Simulation summary

At the DD-RSH-CAM level, Na on Mg's site in MgAl2O4 spinel in Fd-3m shows a dNN(Na–O) at q = +1 of 2.05 Å, a Na dopant offset from the lattice site at q = +1 of 0.01 Å, a dNN(Na–O) at q = 0 of 2.06 Å, a Na dopant offset from the lattice site at q = 0 of 0.04 Å, a dNN(Na–O) at q = -1 of 2.08 Å and a Na dopant offset from the lattice site at q = -1 of 0.00 Å.
At the r²SCAN level, fluorine incorporated in place of oxygen in an amorphous oxide of In, Ga and Zn in the atomic ratio 2:1:3 (Fermi level at the conduction band edge, reference states ½F2 and ½O2, oxygen site with original nearest neighbors Ga (1.78 Å) and Zn (1.88, 1.97 Å)) (remark: a learned potential made the glass; not checked against measurements; one site in one model) shows a formation energy at charge +1 of -1.23 eV.